First-principles data

Compound & Space group & Theory & Remark & Result \\
\hline
Al12 Hf35 N25 & Amm2, no. 38 & r2SCAN & the magnetic order is undecided & largest atomic moment 0.06 μB; magnetisation 0.01 T; size of the spin polarisation at Fermi level 12 % \\
Cu1 O5 Zr2 & P2$_1$/c, no. 14 & r2SCAN+U+rVV10 & - & largest atomic moment 0.65 μB; magnetisation 0.00 T; lead of parallel spins over the best other order -2.7 meV per magnetic atom \\